compound & space group & system & functional & remark & result \\
\hline
a shorted capacitor of polar (Pca21) ZrO2 (001) between Ti-ended TiN(111) electrodes & - & 8 cation planes thick, rock-salt TiN strained to fit the film, abrupt single-domain model, polarization counted from cubic fluorite, with 1/2 H added for each outermost cation at its top interface & RPBE on r²SCAN+rVV10 geometries & not checked against measurements; a band edge is near the Fermi level in r2SCAN+rVV10, so carriers may spill into the film; electrons in the film probably pin an interface's barrier & difference in electron barrier height averaged over both contacts (upward minus downward polarisation) 0.25 eV \\
aqueous equilibrium [Cd(C6H5O7)(H2O)5]⁻ ⇌ [Cd(C6H5O7)(OH)(H2O)]²⁻ + 3 H2O + H⁺ & - & ligand, in any protonation state: citrate & ωB97M-V/C-PCM//B3LYP-D4 with no outer waters and a literature proton hydration energy & the same calculation in ωB97M-V/SMD missed its lab check & pK_a at 25 °C 10.5 \\
polar orthorhombic (Pca21) Hf0.5Zr0.5O2 with Sc on 12.5% of the cation sites and compensating vacancies on 3.12% of the O sites & - & (111) film at 0% biaxial strain, one quasi-random Hf14Zr14Sc4O62 cell, uniform polarization reversal with oxygen crossing the cation planes, through Pbcm & LDA & not checked against measurements & ΔE$_{sw}$ (switching barrier) 180.6 meV per formula unit; energy of the switched state referenced to the as-built state, dopants staying on the same sites 17.6 meV per formula unit; spontaneous polarisation along c, taken as half the switched charge 75.6 μC/cm2 \\
rutile GeO$_{2}$ (P42/mnm) doped with Cl on 2.08% of the O sites (1.5×10²¹ cm⁻³) & - & neutral dopants in a periodic supercell, undoped r2SCAN lattice parameters, without SOC & LAK on r²SCAN geometries & not checked against measurements & Fermi level relative to the conduction band minimum 1.230 eV \\
metathesis reaction WO(CH$_{3}$)$_{3}$F + Al(CH$_{3}$)$_{3}$ → WO(CH$_{3}$)$_{4}$ + Al(CH$_{3}$)$_{2}$F in the gas phase & - & - & transition-state theory with Eckart tunneling on PBE0-D3(BJ)//ωB97X-D3(BJ) & not checked against measurements; a lower saddle may exist; overstated, as the saddle lies below the reactants & log10 of the high-pressure-limit rate constant (cm³ molecule⁻¹ s⁻¹) at 100 °C -13.7; log10 of the high-pressure-limit rate constant (cm³ molecule⁻¹ s⁻¹) at 200 °C -14.0; log10 of the high-pressure-limit rate constant (cm³ molecule⁻¹ s⁻¹) at 300 °C -14.2; log10 of the high-pressure-limit rate constant (cm³ molecule⁻¹ s⁻¹) at 400 °C -14.3 \\
4H-SiC & No. 186 & As–P complex (As$_{\mathrm{Si}}$–P$_{\mathrm{Si}}$), most stable configuration of each charge state & HSE06 & the pair may not be bound; not checked against measurements & minimum principal component of the elastic dipole tensor, charge state +2, Fermi level at the valence band maximum (positive for expansion) -6.3 eV; intermediate principal value of the elastic dipole tensor (positive = expansive) for charge state +2, Fermi level at the VBM 1.8 eV; maximum eigenvalue of the elastic dipole tensor P$_{ij}$ for q = +2 and E$_{F}$ = E$_{VBM}$ (positive = expansive) 2.1 eV \\
bare θ-TaN(0001), ending in Ta & - & surface Ta atom (bonded to H and 3 N; level with the adsorbate-free surface's top heavy atom; one of 2 alike) beside reacted hexafluoroacetylacetone (enol) (split into C5HF6O2 (on Ta) and H (on Ta)), adsorbed at a surface density of 1.12 × 10¹⁴ per cm² & RPBE ΔSCF on r²SCAN+rVV10 geometries & its lab check passed, but had no case like this; the surface is metastable, as it has a lower form; its calibration, in a metal, may not carry over; other products may be lower & Ta 4f7/2 core-level binding energy relative to E$_{F}$ (calibrated against one experimental peak) 22.75 eV \\
aminated monoclinic HfO2(001), with 3.8 bridging NH2 and 3.8 bridging OH per nm², then modified (NH2 replaced by Br: 0.9 per nm²) & - & recoil ejection of Br from the surface, kick along the outward normal to the Br atom, which has 1 Br-Hf bond to the surface and lies 0.19 Å below the highest atom, 1.06 nm² cell at 0 K, one trajectory after a recoil of 5.912 eV & r²SCAN molecular dynamics & - & atomic-sphere magnetic moment of the Br at t = 14.8 fs 0.00 μ_B; atomic-sphere magnetic moment of the Br at t = 28.3 fs 0.00 μ_B; atomic-sphere magnetic moment of the Br at t = 43.3 fs 0.00 μ_B; atomic-sphere magnetic moment of the Br at t = 58.3 fs 0.00 μ_B; atomic-sphere magnetic moment of the Br at t = 76.3 fs 0.00 μ_B; atomic-sphere magnetic moment of the Br at t = 92.8 fs 0.00 μ_B \\